Calculated properties

Al$_{4}$NiRhRu$_{2}$ [Pmm2, No. 25], neutral vacancy on the rhodium sublattice, 32-atom cell, from the pure elements; PBEsol; formation energy E$_{f}$ 2.52 eV
TiZrSe$_{2}$Te$_{2}$, neutral vacancy on the selenium sublattice (next to 1 Ti and 2 Zr) in a sheet, 36-atom cell, from the pure elements; PBE; formation energy E$_{f}$ 2.72 eV
AlGa$_{5}$As$_{6}$ [P3m1, No. 156], neutral aluminum-on-arsenic antisite defect (site 2 of 6), 36-atom cell, from the pure elements; PBE; formation energy E$_{f}$ 2.35 eV
FeSi-type RuSi [P213], neutral Si vacancy, 32-atom cell, Si-rich; LDA; formation energy E$_{f}$ 3.24 eV
zinc-blende SiGe, neutral vacancy on the germanium sublattice, 32-atom cell, Ge-rich; r2SCAN+rVV10; formation energy E$_{f}$ 4.15 eV
KAu4Sn2 [I4/mcm], neutral Sn vacancy, 28-atom cell, from the pure elements; PBE; formation energy E$_{f}$ 1.16 eV
Li2Y [Fd-3m], neutral Li-on-Y antisite, 24-atom cell, Y-rich; MACE-MPA-0 (machine-learned potential); formation energy E$_{f}$ -0.36 eV
cubic TiSrO$_{3}$ [Pm$\bar{3}$m, No. 221], neutral vacancy on the oxygen sublattice, 40-atom cell, from the pure elements; MACE-MPA-0+D3(BJ) (machine-learned potential); formation energy E$_{f}$ 5.13 eV